Computed values

| crystal | symmetry | functional | formation enthalpy [eV per atom] |
|---|---|---|---|
| Al3LuO6 | R3, No. 146 | PBEsol | -3.15 |